Computed values

Crystal	Symmetry	System	Theory	Remark	Result
(Sr, Ge)-codoped w-AlN with Sr on 8.33% and Ge on 8.33% of cation sites	-	zero stress, one Al40Sr4Ge4N48 SQS supercell, best unconstrained minimum-energy path found for switching 48 f.u.	r2SCAN+rVV10	-	volume per cation at the transition state 22.57 Å^3; c/a ratio in the transition-state geometry 1.612; theoretical bandgap energy (at the transition state) 2.44 eV
cubic Ta	Im-3m, No. 229	Zn substituting for Ta at the unstable stacking fault for 1/2[1-11] slip on (110)	r2SCAN	-	Q_Bader(Zn), site nearest the fault plane -0.65 e; d_NN(Zn), site closest to fault plane 2.791 Å; Bader charge on Zn in the bulk-like region far from the fault -0.62 e; shortest interatomic distance to Zn at a site far from the fault 2.868 Å; relaxation volume at a bulk-like site far from the fault plane -3.2 Å^3
polar orthorhombic (Pca21) ZrO2 with N on 1.56% of the anion sites and F on 1.56% of the anion sites	-	Zr32O62NF cell relaxed to zero stress, spatially uniform P reversal passing through the tetragonal configuration	PBEsol	not checked against measurements	ΔE_sw (switching barrier) 42.1 meV per formula unit; E_reversed − E_initial (dopants fixed in place) 2.3 meV per formula unit; switched charge density along c divided by two (P_s) 52.7 μC cm⁻²
β-Ga2O3	-	substitutional Br on the O site, O site with Ga coordination number 3 and average bond distance 1.91 Å, supercell moment 1 μB for charge +2, 0 μB for charge +1	HISS	one charge is never the lowest (negative U)	ΔQ (+2/+1) 3.25 amu^½ Å; largest atomic displacement between the +2 and +1 charge states 0.22 Å
AlI adsorbate on the RhAl(110) slab with mixed Al–Rh termination and a pre-existing O adlayer of 8.9 atoms/nm²	-	cell cross-section 1.01 nm^2	optB88-vdW//rev-vdW-DF2	the same calculation in rev-vdW-DF2 missed its lab check on clean surfaces; the surface itself rearranges; may include a further rebuilding of the surface	E_ad (negative = bound) -4.11 eV; ΔE_ads relative to the clean surface (positive = weaker adsorption) -1.07 eV
amorphous In-Ga-Zn oxide (In:Ga:Zn = 3:1:2)	-	O atom (of a hydroxyl; neighbours Zn at 2.01 Å (which has 4 O), Ga at 2.04 Å (5 O), Zn at 2.23 Å (5 O); H at 0.987 Å; 0.99 Å from the defect) at interstitial H (charge +1; as a hydroxyl; nearest metals In at 2.5 Å, Zn at 2.5 Å, Zn at 2.5 Å, Ga at 2.7 Å and Ga at 3.0 Å)	r2SCAN with a full core hole	such values missed their lab check; a learned potential made the glass	O K-edge onset energy relative to that of the same atom in the defect-free cell 1.61 eV; centre-of-gravity shift of the O K-edge absorption spectrum with respect to the same atom in the defect-free cell 0.86 eV
GaAs	-	Ta at an interstitial site, ground-state structure at each charge state q	HSE06	a charge isn't stable at this strain	(+1/0) charge transition level above the VBM at +1.5% hydrostatic volume change 1.301 eV; ε(+1/0) − E_VBM at +2% (001) biaxial strain, lowest-energy orientation 1.183 eV; (+1/0) charge transition level above the VBM at +1% strain under uniaxial stress along [110], most favorable defect orientation 1.250 eV
isolated slab with 6 metal-atom layers built from bulk antipolar Pbca Hf0.5Zr0.5O2 in the (001) orientation	-	orientation referred to a 10.0 × 5.2 × 5.1 Å cell, alternate Hf and Zr planes, clean slab, 2 Gd replacing Hf and 1 O vacancy per 53 Å² lateral cell, dopants in the second cation plane	PBEsol on r2SCAN+rVV10 geometries	the same calculation in r2SCAN+rVV10 missed its lab check; includes a lasting rearrangement of the host; the doped film is only metastable with the dopants in the middle; includes a rearrangement of a face with the dopants in the middle	seg. energy w.r.t. mid-slab (favorable if negative) -0.648 eV per Gd
Ru	Fm-3m	in tension along [210], other stresses relaxed	r2SCAN	-	true stress σ at a tensile strain of 1% 4.19 GPa; true stress σ at a tensile strain of 2.5% 9.99 GPa; true stress σ at a tensile strain of 5% 19.1 GPa
Si-O bond breaking by HF(aq) in SiO2 modeled as a Si(OH)2F-OSi(OH)3 cluster	-	with 2 extra explicit water molecules and 1 M etchant, via an associative route	ωB97M-V/SMD//B3LYP-D4	this method missed its lab check	Gibbs free energy of the reactant complex relative to the separated reactants at 25 °C 16.7 kJ mol⁻¹; Gibbs free energy of the first transition state (Si-F bond formation and H transfer) relative to the separated reactants at 25 °C 42.1 kJ mol⁻¹; free energy of intermediate 1 (adduct) at 25 °C with respect to the separated reactants 28.8 kJ mol⁻¹; ΔG of TS2 vs. separated reactants (H transfer, 25 °C) 38.6 kJ mol⁻¹; Gibbs free energy of the second intermediate (adduct) relative to the separated reactants at 25 °C 31.4 kJ mol⁻¹; Gibbs free energy of TS3 (Si-O bond cleavage) relative to the separated reactants at 25 °C 36.5 kJ mol⁻¹
hydroxylated α-Al2O3(0001) termination with 15.3 μ-OH/nm²	-	N atom (in C8H17Cu2N2; bonded to 2 C and Cu; one of 2 alike) of the adsorbed product of the step O-H* + [Cu(iPr-amd)]2 → O-Cu2(iPr-amd)* + HiPr-amd (iPr-amd = N,N'-diisopropylacetamidinato), adsorbate coverage of 0.73 per nm²	r2SCAN ΔSCF on r2SCAN+rVV10 geometries	its lab check passed, but had no case like this; the product may have lower forms	N 1s binding energy (referenced to the vacuum level of the adsorbate-free surface, calibrated to one measured line) 402.43 eV
ZrO2 with the monoclinic P21/c structure and dual cation substitution by Sr (6.25%) and Nb (12.5%)	-	zero external stress, random alloy modelled by one Zr26Nb4Sr2O64 SQS	LDA	not checked against measurements	energy difference from the polar Pca2_1 phase, E − E(Pca2_1) -48.4 meV per formula unit